Simulation summary

* double perovskite Sr2CoNbO6 in Fm-3m, No. 225: r²SCAN+U frequency ω of the strongest infrared-active mode 583 cm^-1, IR intensity of the most intense mode 6812 km/mol, combined IR intensity of all vibrational modes 13616 km/mol, frequency of the highest polar LO mode 779 cm^-1
* LaSbO4 in P2_1/c, No. 14: r²SCAN one-dimensional rms displacement of La atoms at 298 K 0.082 Å, one-dimensional rms displacement of Sb atoms at 298 K 0.068 Å, one-dimensional rms displacement of O atoms at 298 K 0.096 Å
* rocksalt BaTe, at T = 600 K: r²SCAN+rVV10 percentage ratio of third-order to harmonic forces under classical thermal sampling 28, percentage contribution of four-phonon processes to the scattering of heat-carrying phonons 29, coherence contribution to lattice thermal conductivity in percent 2
* ZnGeAs2 in P-4m2, No. 115, hole transport: r²SCAN + spin-orbit coupling (remark: The undoped crystal's own electrons and holes change the coefficient by 10 μV/K or more up to 10²⁰ per cm³ at 300 K, up to 10²⁰ at 600 K and up to 10²⁰ at 900 K, and the second set's often at heavier doping and lower temperature too. Those values, of which some even have their sign reversed, hang on the overlap, and on giving electrons and holes the same relaxation time. r2SCAN can close a real gap) absolute Seebeck coefficient S(T = 900 K) at doping level N = 1e+18 cm⁻³ -12 μV/K, absolute Seebeck coefficient S(T = 900 K) at doping level N = 1e+19 cm⁻³ -6 μV/K, absolute Seebeck coefficient S(T = 900 K) at doping level N = 1e+20 cm⁻³ 51 μV/K, absolute Seebeck coefficient S(T = 900 K) at doping level N = 1e+21 cm⁻³ 101 μV/K